PBE run on cubic Cr2CoTl (Fm-3m, no. 225) finished: heat of formation = 0.67 eV per atom
r2SCAN run on monoclinic ordered In0.5Al0.5N (Cm, no. 8) finished: heat of formation = -0.82 eV per atom
PBE run on tetragonal YHfRu2 (P4/mmm, no. 123) finished: heat of formation = -0.55 eV per atom
MACE-MPA-0 (machine-learned potential) run on rhombohedral V2MnCoBi2 (R3m, no. 160) finished: heat of formation = 0.32 eV per atom
PBE run on orthorhombic CdZnH2F2 (Cmmm, no. 65) (remark: doubtful: it includes the strain energy of another functional's geometry) finished: heat of formation = -0.89 eV per atom
MACE-MPA-0 (machine-learned potential) run on trigonal Ta2Cr3CN4 (P3m1, no. 156) finished: heat of formation = -0.50 eV per atom
r2SCAN+D4 run on Hg3S2Se (C2) (remark: doubtful: it includes the strain energy of another functional's geometry) finished: heat of formation = -0.25 eV per atom
MACE-MPA-0 (machine-learned potential) run on hexagonal NdCoAuSi3 (P-6m2, no. 187) (remark: not the ground state) finished: heat of formation = -0.38 eV per atom
PBE run on orthorhombic BaSrRu2O6 (Amm2, no. 38) (remark: doubtful: it includes the strain energy of another functional's geometry) finished: heat of formation = -1.67 eV per atom
LDA run on trigonal SnReS2Se2 (P3m1, no. 156) (remark: doubtful: it includes the strain energy of another functional's geometry) finished: heat of formation = -0.21 eV per atom
PBE run on tetragonal SrBaHf2O6 (P4/mmm, no. 123) (remark: doubtful: it includes the strain energy of another functional's geometry) finished: heat of formation = -3.43 eV per atom
PBE run on orthorhombic In2Ga2P2SbAs (Pmm2, no. 25) finished: heat of formation = -0.21 eV per atom
r2SCAN+rVV10 run on monoclinic HfPtS4 (C2/m, no. 12) finished: heat of formation = -1.11 eV per atom
SCAN run on trigonal ordered CdS0.75Se0.25 (P3m1, no. 156) finished: heat of formation = -0.75 eV per atom
MACE-MPA-0 (machine-learned potential) run on monoclinic ordered Al0.5Ga1.5O3 (Cm, no. 8) finished: heat of formation = -2.29 eV per atom
PBE run on NiTiO2Br2, isolated sheet finished: heat of formation = -1.61 eV per atom
PBEsol run on L11 PtCo (R-3m) (remark: not the ground state) finished: heat of formation = 0.03 eV per atom; vs expt.: PtCo (P4/mmm): formation enthalpy = -26.8 kJ/mol (ordered)
PBEsol run on rhombohedral CdCuGeSiO6 (R3, no. 146) finished: heat of formation = -1.65 eV per atom
PBE run on CsRbHfI6 (F-43m) finished: heat of formation = -1.39 eV per atom
PET-MAD-S 1.6 (machine-learned potential) run on hexagonal WTiTe4 (P-6m2, no. 187) (remark: doubtful: it includes the strain energy of another functional's geometry) finished: heat of formation = -0.40 eV per atom
optB86b-vdW run on GeSnS3Se (P3m1) (remark: doubtful: it includes the strain energy of another functional's geometry) finished: heat of formation = -0.37 eV per atom
PET-OMat-S (machine-learned potential) run on monoclinic MnFe2CoNi2 (P2/m, no. 10) finished: heat of formation = -0.01 eV per atom
PBE run on orthorhombic GeTiO4 (Cmmm, no. 65) finished: heat of formation = -2.32 eV per atom
LDA run on rhombohedral ordered InTe0.5Se0.5 (R3m, no. 160) (remark: doubtful: it includes the strain energy of another functional's geometry) finished: heat of formation = -0.35 eV per atom
rVV10 run on GaAlAsSb (P3m1) finished: heat of formation = -0.21 eV per atom
SCAN run on trigonal TiNb2CN2 (P3m1, no. 156) (remark: doubtful: it includes the strain energy of another functional's geometry) finished: heat of formation = -1.20 eV per atom
r2SCAN+rVV10 run on monoclinic NaP2SbSe6 (C2, no. 5) (remark: doubtful: it includes the strain energy of another functional's geometry) finished: heat of formation = -0.40 eV per atom
PBEsol run on trigonal PtCuSn2 (P-3m1, no. 164) finished: heat of formation = -0.35 eV per atom
LDA run on cubic Ta6AlSi (Pm-3, no. 200) (remark: doubtful: it includes the strain energy of another functional's geometry) finished: heat of formation = -0.17 eV per atom
PBE+U run on monoclinic Na4VCr3O8 (C2/m, no. 12) finished: heat of formation = -2.28 eV per atom
PBE+D3(BJ) run on H2TaNbO6 (R3) finished: heat of formation = -1.76 eV per atom
r2SCAN+rVV10 run on tetragonal La2RuAl8 (P4/mmm, no. 123) (remark: doubtful: it includes the strain energy of another functional's geometry) finished: heat of formation = -0.41 eV per atom